* Er3Ni6Al2 (Im-3m): r²SCAN ⟨q_Bader⟩(Er) 1.32 e, ⟨q_Bader⟩(Ni) -1.07 e, ⟨q_Bader⟩(Al) 1.21 e
* Ra2InO3Br (P4/nmm): r²SCAN ⟨q_Bader⟩(Ra) 1.58 e, ⟨q_Bader⟩(In) 1.82 e, ⟨q_Bader⟩(O) -1.40 e, ⟨q_Bader⟩(Br) -0.78 e
* tetragonal Ga4Sn (I4/mmm): r²SCAN ⟨q_Bader⟩(Ga) -0.08 e, ⟨q_Bader⟩(Sn) 0.32 e
* C10H13N5O4 (P21): r2SCAN+rVV10 ⟨q_Bader⟩(C) 0.66 e, ⟨q_Bader⟩(H) 0.20 e, ⟨q_Bader⟩(O) -1.22 e, ⟨q_Bader⟩(N) -0.86 e